Calculated properties

Calculations on TaCl5 adsorbed on a full inhibitor layer of (dimethylamino)trimethylsilane (bound by SiMe3(NMe2) + H* → SiC3H9* + C2H7N; 2.8 per nm²) on amorphous SiO$_2$ with 4.1 OH/nm² (surface cell area 1.45 nm², p = 10 Pa) with transition-state theory on HSE06-D3(BJ)//r2SCAN+rVV10 (remark: not checked against measurements; one patch of a glass that a learned potential made; the slab has a lower form; with estimated vibrations) yield a base-10 logarithm of the equilibrium fractional coverage of the intact adsorbate at 400 °C, without reactions of -8.6.